Computed values

When the neutral mercury vacancy (site 2 of 2) in trigonal CdHgZnS3 (space group P3m1) (36 atoms/cell) is calculated with BLYP (remark: doubtful: the moment doesn't fit the electron count, so bands are partly filled on this k-mesh), the net spin moment of the cell is 0.678 μB and the largest spin moment on one atom is 0.104 μB. We ran DFT-r2SCAN on ZnCd5W2N8 (space group P1) and found that its density is 7.735 g/cm³, its mean distance to the nearest neighbour is 2.004 Å, its lattice constant a is 5.692 Å, its lattice constant b is 5.987 Å, its lattice constant c is 6.975 Å and its mean distance from Zn to its 4 nearest neighbours is 2.052 Å. When cubic CsRbAgSbCl6 (space group F-43m) is calculated with DFT (LDA), the calculated band gap is 0.94 eV. When monoclinic Bi3SbSeTe5 (space group Cm) is calculated with r²SCAN+rVV10, the hole mass (harmonic mean over directions) is 0.145 m_e. When an orthorhombic TiW7(010) slab (space group Cmmm) (8.9 Å thick film) is calculated with EAM (force field), the surface energy is 2.40 J/m². We ran DFT-r2SCAN on an orthorhombic Sr4MgZnN4(100) slab (space group Cmmm) (10.8 Å thick film) and found that its surface energy is 0.54 J/m². When a tetragonal AlSb(100) slab (space group I-4m2) (13.7 Å thick film) is calculated with DFT (LDA), the density of states within about 0.2 eV of the Fermi level is 0.407 states/eV per atom. When arsenic on the tellurium site (next to 3 Ga) in trigonal Ge2SbGaTe5 (space group P3m1) (doped with 20% arsenic) is calculated with r²SCAN+rVV10 (remark: doubtful: it relaxed to a cell whose proportions differ from the given one's by over 8%), the density of states within about 0.4 eV of the Fermi level is 0.334 states/eV per atom. When BaCaTi2O6 (space group P4/mmm) is calculated with RPBE (remark: doubtful: it includes the strain energy of another functional's geometry), the energy of mixing from BaTiO3 and CaTiO3 in the Pm-3m structure is 10.34 meV/atom. We ran MACE-MPA-0 (machine-learned potential) on orthorhombic PtPdGeSi (space group Pmc2_1) (remark: without LO-TO splitting) and found that its top optical phonon is 322 cm⁻¹. We ran PBE+D3(BJ) on an atomically thin sheet of β-GaSe (space group P6_3/mmc) (N = 3 layers) and found that its cleavage energy is 0.30 J/m². We ran optB88-vdW on TiWSi4 (space group F222) (remark: doubtful: it includes the strain energy of another functional's geometry) and found that its energy of formation is -0.22 eV per atom. When the (100) surface of monoclinic InGaO3 (space group C2/m) (12.7 Å film) is calculated with PBEsol+D3, the electron affinity is 4.96 eV. We ran PET-OMat-S (machine-learned potential) on neutral interstitial cobalt in orthorhombic CoNi2Si6 (space group Immm) (36-site supercell, all Δμ = 0 relative to the elemental phases) and found that its defect formation energy is -0.10 eV. When tetragonal MgNi2In (space group I4/mmm) is calculated with DFT-PBE, the lattice constant a is 4.358 Å, the lattice constant c is 6.222 Å, the density is 7.208 g/cm³, the mean distance to the nearest neighbour is 2.677 Å and the mean distance from Ni to its 8 nearest neighbours is 2.677 Å. We ran PBE+D3(BJ) on monoclinic HfZrS2Se2 (space group Cm) and found that its calculated band gap is 0.45 eV.